First-principles data

compound & symmetry & system & functional & remark & result \\
\hline
hexagonal Co$_{3}$YB$_{2}$ & P6/mmm & - & DFT (PBEsol) & - & resistivity from phonons at 300 K (in the basal plane) 52.44 μΩ cm; resistivity from phonons at 300 K (along c) 5.829 μΩ cm; electron-phonon coupling constant λ 0.292; electrons' mean free path at 300 K 8.059 nm \\
trigonal Hf$_{2}$VS$_{3}$Se$_{3}$ & P3m1 & - & rVV10 & - & elastic constant C13 13.21 GPa; elastic constant C33 43.82 GPa; elastic constant C44 11.70 GPa; largest spin moment on one atom 1.231 μB; Poisson's ratio (Hill average) 0.249 \\
tetragonal NiIr$_{4}$ & I4/m & - & PET-OMat-S (machine-learned potential) & - & volume 13.9 Å³ per atom \\
tetragonal Zn$_{2}$Cu$_{4}$Y & I4/mmm & - & DFT-LDA & - & formation energy -0.25 eV per atom \\
orthorhombic AgK$_{2}$Sb & Cmcm & - & B3PW91 & - & calculated smallest direct gap 2.395 eV \\
Sc6Ga2N & Fm-3m & - & DFT (PBEsol) & - & volume 18.2 Å³ per atom \\
Mn2FeAl3 & P4/mmm & - & DFT (PBEsol) & - & density of states within about 0.2 eV of the Fermi level 0.731 states/eV per atom; spin polarisation near the Fermi level -44.57 %; shear modulus (Hill average) 96.97 GPa; Young's modulus (Hill average) 243.4 GPa; elastic constant C11 280.2 GPa; elastic constant C12 95.07 GPa \\
orthorhombic TlCs$_{2}$Cl$_{3}$ & Immm & -1.5% biaxial strain in the (001) plane & SCAN+rVV10 & - & energy relative to the unstrained cell 1.844 meV/atom; mean in-plane stress, positive in tension -0.457 GPa \\
TiRuIrPt & Pmmm & - & MACE-MPA-0 (machine-learned potential) & - & lowest optical phonon at the zone centre (negative if imaginary) 106.0 cm⁻¹ \\
LiO8 & F222 & - & rVV10 & - & density of states within about 0.2 eV of the Fermi level 0.296 states/eV per atom \\
rhombohedral Pt$_{3}$Ca$_{2}$Sb & R$\bar{3}$m & - & MACE-MPA-0 (machine-learned potential) & - & formation energy -0.90 eV per atom \\
tetragonal Ag$_{4}$Ti$_{3}$ & I4/mmm & - & DFT (PBEsol) & - & magnetic moment 0.09 μB per atom \\
orthorhombic ZnAgPdPt & Pmmm & - & PET-OMAD-S (machine-learned potential) & - & bulk modulus 169 GPa \\
tetragonal Ga$_{2}$BaSb & P4mm & - & HSE06 hybrid DFT & without LO-TO splitting & highest zone-center phonon 167 cm⁻¹ \\
rhombohedral AlGa$_{4}$As$_{3}$Sb$_{2}$ & R3m & +2.4% biaxial strain in the (10-10) plane & PET-OMAD-S+D3(BJ) (machine-learned potential) & - & volume 24.9 Å³ per atom \\
rhombohedral BiAuS$_{2}$ & R$\bar{3}$m & +1.5% biaxial strain in the (0001) plane & DSH & - & calculated band gap 1.43 eV \\